Simulation summary

r2SCAN+rVV10 run on C6H2F4 in P21/c, monoclinic finished: a-axis electron effective mass = 1.3 m0, me* (⊥ ab) = 8.1 m0, effective electron mass in the b direction = 14 m0